## amorphous SiO$_{2}$ with 4.1 OH/nm², reaction O-H* + Hf(MeCp)2Me(OMe) → O-Hf(MeCp)2(OMe)* + CH4 (Hf(MeCp)2Me(OMe) = methoxo(methyl)bis(methylcyclopentadienyl)hafnium) at a full inhibitor layer of acetic acid (bound by AcOH + OH* → C2H3O2* + H2O; 3.4 per nm²), less one molecule per cell,, simulation cell cross-section 1.45 nm²
r2SCAN+rVV10 results
remark: one patch of a glass that a learned potential made; the slab has a lower form
atoms-in-molecules (AIM) charge of the reacting O atom at the transition state: -1.55 e
atoms-in-molecules (AIM) charge of the reacting H atom at the transition state: 0.45 e
atoms-in-molecules (AIM) charge of the reacting Hf atom at the transition state: 2.31 e
atoms-in-molecules (AIM) charge of the reacting C atom at the transition state: -0.52 e

## amorphous Al$_{2}$O$_{3}$ with 7.2 OH/nm², reaction O-[C4H11Si]* + MoCl5 → O-MoCl4* + [C4H11Si]Cl at a full inhibitor layer of butylsilane (bound by SiH3(nBu) + H* → SiC4H11* + H2; 2.7 per nm²), simulation cell cross-section 1.11 nm²
r2SCAN+rVV10 results
remark: an unconfirmed saddle; one patch of a glass that a learned potential made; the slab has a lower form
atoms-in-molecules (AIM) charge of the reacting O atom at the transition state: -1.34 e
atoms-in-molecules (AIM) charge of the reacting Si atom at the transition state: 2.87 e
atoms-in-molecules (AIM) charge of the reacting Mo atom at the transition state: 2.21 e
atoms-in-molecules (AIM) charge of the reacting Cl atom at the transition state: -0.64 e

## hydroxylated m-HfO$_{2}$(-111) with 2.3 terminal and 2.3 bridging OH groups per nm², reaction O-H* + SiMe3(NMe2) → O-SiMe3* + HNMe2 (first ligand exchange), periodic surface cell, 1.31 nm²
r2SCAN+rVV10 results
remark: other bonds change too
Bader partial charge of the reacting oxygen atom at the transition state: -1.35 e
Bader partial charge of the reacting hydrogen atom at the transition state: 0.48 e
Bader partial charge of the reacting silicon atom at the transition state: 2.98 e
Bader partial charge of the reacting nitrogen atom at the transition state: -1.32 e